At the PBEsol level, the PuOF(100) surface (P4/nmm) (9.8 Å slab) shows a surface energy σ of 0.9 J/m2.
At the HSE06 level, a neutral vacant platinum site (Va_Pt) in half-Heusler YbPtSb (24 atoms per supercell) shows an electronic density of states near the Fermi level (within about 0.4 eV) of 0.961 states/eV per atom.